DFT results

Within r2SCAN+SOC, tetragonal Sc2ZrGa2 (1 0 1) (P4/mbm, tetragonal) (12.3 Å thin film) is found to have an electron work function of 3.42 eV.
Within DFT-PBEsol, monoclinic Y4CoPd (0 0 1) (C2/c, monoclinic) (7.6 Å thin film) is found to have an electron work function of 3.00 eV.
orthorhombic ZrPd2Si2 (0 1 0) (Cmc21, orthorhombic) (22.4 Å thin film) was studied in GAM, where its electron work function equals 4.21 eV.
A (110)-oriented film of ScPt2In (≈7-Å-thick layer) was studied in HSE12s+SOC, where its electron work function equals 4.37 eV.
Within DFT-HSE06, tetragonal Zn2In3 (1 0 0) (P4/mbm, tetragonal) (10.8 Å thin film) is found to have an electron work function of 4.10 eV.
monoclinic SnSeTe (1 1 0) (C2/m, monoclinic) (7.6 Å thin film) was studied in DFT-HSE06, where its electron work function equals 5.02 eV.
tetragonal Zr2WGe2 (1 0 0) (P4/mbm, tetragonal) (10.2 Å thin film) was studied in WC, where its electron work function equals 3.71 eV.
A Mn_{Cr} center in a sheet of chromium triiodide (1 of 8 replaced) was studied in BLYP, where its electron work function equals 5.37 eV.
hexagonal Ru5Pt (11-20) (P-6m2, hexagonal) (5.4 Å thin film) was studied in DFT-HSE06, where its electron work function equals 4.64 eV.
Within r2SCAN+SOC, monoclinic Zr2Ta2WC5 (1 0 0) (C2/m, monoclinic) (9.2 Å thin film) is found to have an electron work function of 4.27 eV.
Within optPBE-vdW, rhombohedral SrRhZnIn (11-20) (R3m, rhombohedral) (8.8 Å thin film) is found to have an electron work function of 3.63 eV.
Within DFT-PBEsol, monoclinic CaIn3Bi2 (0 0 1) (C2/c, monoclinic) (13.4 Å thin film) is found to have an electron work function of 4.03 eV.
The (110) surface of Sr2MgZn (P4/mmm) (5.5 Å film) was studied in DFT-PBEsol, where its electron work function equals 2.68 eV.
monoclinic Ca2Ir2Al3 (1 0 0) (C2/m, monoclinic) (9.4 Å thin film) was studied in DFT-HSE06, where its electron work function equals 3.41 eV.
Within DFT-HSE06, hexagonal Sc3PtGa2Al3 (10-10) (P-62m, hexagonal) (5.8 Å thin film) is found to have an electron work function of 3.74 eV.
Within r2SCAN+rVV10, tetragonal CaSc4Ni5 (1 0 1) (P4/mmm, tetragonal) (12.4 Å thin film) is found to have an electron work function of 3.59 eV.
The (110) surface of SrCaAuAg (F-43m) (10.5 Å film) was studied in DFT-r2SCAN, where its electron work function equals 2.54 eV.
Within r2SCAN+D3(BJ), orthorhombic Ca2AgN (0 0 1) (Cmcm, orthorhombic) (7.3 Å thin film) is found to have an electron work function of 2.57 eV.
A (100) film of TiCo2Al (about 9 Å thick (on the ordered crystal's own axes), with Ga for the outermost Al) was studied in DFT-r2SCAN (remark: doubtful: the cells may be in different spin or electronic states, so their differences needn't come from the stated change), where its electron work function equals 4.00 eV.
tetragonal Sc5RuPd4 (1 1 0) (P4/mmm, tetragonal) (6.9 Å thin film) was studied in vdW-DF-C09, where its electron work function equals 3.45 eV.
Within DFT-HSE06, orthorhombic Ag4CuIn (0 1 0) (Amm2, orthorhombic) (5.9 Å thin film) is found to have an electron work function of 4.15 eV.
The (110) surface of CrTaC2 (P4/mmm) (8.6 Å film) was studied in DFT-PBEsol, where its electron work function equals 4.07 eV.
Within MGGAC, trigonal In2Te (0001) (P-3m1, trigonal) (11.0 Å thin film) is found to have an electron work function of 3.71 eV.
TiAs2-type hafnium diantimonide (0 1 0) (11.2 Å thin film) was studied in r2SCAN+SOC, where its electron work function equals 4.92 eV.